Task: estimate the r2SCAN result for Cs3Pb2MgF9 (P-3m1).
Answer: electron effective mass for density of states calculations 0.75 mₑ, effective DOS Nc (T = 300 K) 1.6e+19 cm^-3, CB1–CB2 separation 0.10 eV, valence-band hole effective mass 2.2 mₑ, hole density-of-states effective mass 2.9 mₑ and effective density of states in the valence band at 300 K 1.2e+20 cm^-3

Q: What does r2SCAN+rVV10 give for Rb₂CaSn₂S₄ (rubidium calcium tin sulfide) (#12)?
A: The electron effective mass for density of states calculations is 0.91 mₑ, the effective DOS Nc (T = 300 K) is 2.2e+19 cm^-3, the CB1–CB2 separation is 0.58 eV, the valence-band hole effective mass is 0.70 mₑ, the hole density-of-states effective mass is 3.3 mₑ and the effective density of states in the valence band at 300 K is 1.5e+20 cm^-3.

Task: estimate the r2SCAN+rVV10 result for HgCd₄Cl₈ (mercury cadmium chloride) (#12).
Answer: electron effective mass for density of states calculations 0.99 mₑ, effective DOS Nc (T = 300 K) 2.5e+19 cm^-3, CB1–CB2 separation 0.93 eV, valence-band hole effective mass 1.8 mₑ, hole density-of-states effective mass 5.8 mₑ and effective density of states in the valence band at 300 K 3.5e+20 cm^-3

Task: estimate the r2SCAN+rVV10 result for ordered Fr₂Te₀.₅Se₀.₅ (#123).
Answer: electron effective mass for density of states calculations 0.28 mₑ, effective DOS Nc (T = 300 K) 3.6e+18 cm^-3, CB1–CB2 separation 0.93 eV, valence-band hole effective mass 2.3 mₑ, hole density-of-states effective mass 4.1 mₑ and effective density of states in the valence band at 300 K 2.1e+20 cm^-3

Task: estimate the r2SCAN result for YSc₂AlS₆ (yttrium scandium aluminum sulfide) (#146).
Answer: electron effective mass for density of states calculations 3.9 mₑ, effective DOS Nc (T = 300 K) 1.9e+20 cm^-3, CB1–CB2 separation 0.19 eV, valence-band hole effective mass 0.89 mₑ, hole density-of-states effective mass 0.99 mₑ and effective density of states in the valence band at 300 K 2.5e+19 cm^-3

Q: What does r2SCAN+rVV10 give for K2Na3InCl6 (C2/m)?
A: The electron effective mass for density of states calculations is 2.1 mₑ, the effective DOS Nc (T = 300 K) is 7.6e+19 cm^-3, the CB1–CB2 separation is 1.00 eV, the valence-band hole effective mass is 2.0 mₑ, the hole density-of-states effective mass is 3.3 mₑ and the effective density of states in the valence band at 300 K is 1.5e+20 cm^-3.

Q: What does r2SCAN give for Y₂ZnPdO₆ (yttrium zinc palladium oxide) (#14)?
A: The electron effective mass for density of states calculations is 4.0 mₑ, the effective DOS Nc (T = 300 K) is 2e+20 cm^-3, the CB1–CB2 separation is 0.00 eV, the valence-band hole effective mass is 2.5 mₑ, the hole density-of-states effective mass is 3.3 mₑ and the effective density of states in the valence band at 300 K is 1.5e+20 cm^-3.

Q: What does r2SCAN+rVV10 give for ordered Ga₁.₅Al₀.₅Br₃ (#36)?
A: The electron effective mass for density of states calculations is 0.97 mₑ, the effective DOS Nc (T = 300 K) is 2.4e+19 cm^-3, the CB1–CB2 separation is 0.09 eV, the valence-band hole effective mass is 3.5 mₑ, the hole density-of-states effective mass is 6.9 mₑ and the effective density of states in the valence band at 300 K is 4.6e+20 cm^-3.

Task: estimate the r2SCAN result for LiBaPuS3 (Cmcm).
Answer: electron effective mass for density of states calculations 11 mₑ, effective DOS Nc (T = 300 K) 9.4e+20 cm^-3, gap to the next-higher conduction band in the same spin channel 0.00 eV, valence-band hole effective mass 1.5 mₑ, hole density-of-states effective mass 2.0 mₑ and effective density of states in the valence band at 300 K 6.9e+19 cm^-3

Q: What does r2SCAN+U give for FeO (C2/c)?
A: The electron effective mass for density of states calculations is 0.34 mₑ, the effective DOS Nc (T = 300 K) is 4.9e+18 cm^-3, the gap to the next-higher conduction band in the same spin channel is 0.79 eV, the valence-band hole effective mass is 9.3 mₑ, the hole density-of-states effective mass is 13 mₑ and the effective density of states in the valence band at 300 K is 1.2e+21 cm^-3.

Q: What does r2SCAN give for TlCeF₆ (thallium cerium fluoride) (#225)?
A: The electron effective mass for density of states calculations is 34 mₑ, the effective DOS Nc (T = 300 K) is 5e+21 cm^-3, the gap to the next-higher conduction band in the same spin channel is 0.24 eV, the energy separation to the opposite-spin conduction band minimum is 0.08 eV, the valence-band hole effective mass is 3.4 mₑ and the hole density-of-states effective mass is 1.6 mₑ.

Q: What does r2SCAN give for BaAgSe₂O₆ (#15)?
A: The electron effective mass for density of states calculations is 9.3 mₑ, the effective DOS Nc (T = 300 K) is 7.1e+20 cm^-3, the gap to the next-higher conduction band in the same spin channel is 3.51 eV, the valence-band hole effective mass is 2.9 mₑ, the hole density-of-states effective mass is 3.9 mₑ and the effective density of states in the valence band at 300 K is 2e+20 cm^-3.

Q: What does r2SCAN give for the Zr-Ru-Ir-Al compound ZrRuIrAl (#216)?
A: The electron effective mass for density of states calculations is 2.2 mₑ, the effective DOS Nc (T = 300 K) is 8.3e+19 cm^-3, the CB1–CB2 separation is 0.00 eV, the valence-band hole effective mass is 0.17 mₑ, the hole density-of-states effective mass is 0.49 mₑ and the effective density of states in the valence band at 300 K is 8.7e+18 cm^-3.

Task: estimate the r2SCAN+rVV10 result for C₇H₉ClN₄O₄S (#2).
Answer: electron effective mass for density of states calculations 2.6 mₑ, effective DOS Nc (T = 300 K) 1.1e+20 cm^-3, CB1–CB2 separation 0.21 eV, valence-band hole effective mass 19 mₑ, hole density-of-states effective mass 16 mₑ and effective density of states in the valence band at 300 K 1.6e+21 cm^-3

Task: estimate the r2SCAN result for Cs₃Pt₂O₄ (cesium platinum oxide) (#63).
Answer: electron effective mass for density of states calculations 15 mₑ, effective DOS Nc (T = 300 K) 1.5e+21 cm^-3, gap to the next-higher conduction band in the same spin channel 0.00 eV, valence-band hole effective mass 6.6 mₑ, hole density-of-states effective mass 6.4 mₑ and effective density of states in the valence band at 300 K 4e+20 cm^-3

Task: estimate the r2SCAN result for PtSc7Cl12 (R-3).
Answer: electron effective mass for density of states calculations 4.6 mₑ, effective DOS Nc (T = 300 K) 2.5e+20 cm^-3, gap to the next-higher conduction band in the same spin channel 0.00 eV, energy separation to the opposite-spin conduction band minimum 0.11 eV, valence-band hole effective mass 16 mₑ and hole density-of-states effective mass 6.0 mₑ

Q: What does r2SCAN give for Nb₂TaO₇F (#65)?
A: The electron effective mass for density of states calculations is 2.4 mₑ, the effective DOS Nc (T = 300 K) is 9.5e+19 cm^-3, the CB1–CB2 separation is 0.18 eV, the valence-band hole effective mass is 2.3 mₑ, the hole density-of-states effective mass is 4.8 mₑ and the effective density of states in the valence band at 300 K is 2.7e+20 cm^-3.

Q: What does r2SCAN give for CaK₂As₂O₇ (#14)?
A: The electron effective mass for density of states calculations is 0.52 mₑ, the effective DOS Nc (T = 300 K) is 9.4e+18 cm^-3, the CB1–CB2 separation is 0.61 eV, the valence-band hole effective mass is 11 mₑ, the hole density-of-states effective mass is 6.8 mₑ and the effective density of states in the valence band at 300 K is 4.4e+20 cm^-3.

Q: What does r2SCAN+U give for SrFeF₆ (strontium iron fluoride) (#2)?
A: The electron effective mass for density of states calculations is 4.3 mₑ, the effective DOS Nc (T = 300 K) is 2.3e+20 cm^-3, the energy separation to the opposite-spin conduction band minimum is 1.83 eV, the valence-band hole effective mass is 2.7 mₑ, the hole density-of-states effective mass is 5.1 mₑ and the effective density of states in the valence band at 300 K is 2.9e+20 cm^-3.

Task: estimate the r2SCAN+rVV10 result for C6H4N2O2S3 (P21/c).
Answer: electron effective mass for density of states calculations 8.3 mₑ, effective DOS Nc (T = 300 K) 6e+20 cm^-3, CB1–CB2 separation 0.00 eV, valence-band hole effective mass 6.2 mₑ, hole density-of-states effective mass 7.9 mₑ and effective density of states in the valence band at 300 K 5.5e+20 cm^-3

Task: estimate the r2SCAN+rVV10 result for C₃₄H₂₀ (#5).
Answer: electron effective mass for density of states calculations 8.8 mₑ, effective DOS Nc (T = 300 K) 6.6e+20 cm^-3, CB1–CB2 separation 0.46 eV, valence-band hole effective mass 3.6 mₑ, hole density-of-states effective mass 5.9 mₑ and effective density of states in the valence band at 300 K 3.6e+20 cm^-3

Q: What does r2SCAN give for HgZrF₆ (mercury zirconium fluoride) (#225)?
A: The electron effective mass for density of states calculations is 1.8 mₑ, the effective DOS Nc (T = 300 K) is 6e+19 cm^-3, the CB1–CB2 separation is 2.23 eV, the valence-band hole effective mass is 1.2 mₑ, the hole density-of-states effective mass is 11 mₑ and the effective density of states in the valence band at 300 K is 9.3e+20 cm^-3.

Q: What does r2SCAN give for TlGdW₂O₈ (thallium gadolinium tungsten oxide) (#15)?
A: The electron effective mass for density of states calculations is 3.8 mₑ, the effective DOS Nc (T = 300 K) is 1.9e+20 cm^-3, the gap to the next-higher conduction band in the same spin channel is 0.16 eV, the valence-band hole effective mass is 1.6 mₑ, the hole density-of-states effective mass is 1.5 mₑ and the effective density of states in the valence band at 300 K is 4.7e+19 cm^-3.

Q: What does r2SCAN+rVV10 give for BaAg2SnSe2S2 (C2)?
A: The electron effective mass for density of states calculations is 0.30 mₑ, the effective DOS Nc (T = 300 K) is 4.1e+18 cm^-3, the CB1–CB2 separation is 1.49 eV, the valence-band hole effective mass is 0.43 mₑ, the hole density-of-states effective mass is 0.44 mₑ and the effective density of states in the valence band at 300 K is 7.4e+18 cm^-3.